Simulation summary

We ran SG4 on K2SnF6 (potassium hexafluorostannate(IV)) (P-31m) and found that its lowest optical phonon at the zone centre (negative if imaginary) is -28.88 cm⁻¹, its mean electronic relative permittivity is 1.936, its long-wavelength refractive index (mean over directions) is 1.391 and its birefringence (extraordinary less ordinary index) is -0.004.